Calculated properties

Ti2I5Br (Amm2)
functional: r2SCAN+D3(BJ)
computed VBM–CBM gap: 0.38 eV

PbSiC2 (Pmm2), at 1 GPa
functional: r2SCAN+rVV10
remark: doubtful
mean Fermi speed: 7.299 10⁵ m/s

MoO2 (R3m)
functional: rev-vdW-DF2
compression modulus: 103 GPa

Hg1 K2 Si1 Te4 (P4₂/mcm, No. 132), P4̄2m ordered phase, 0% dissimilar pairs
functional: HSE06
formation energy from the elements: -0.55 eV/atom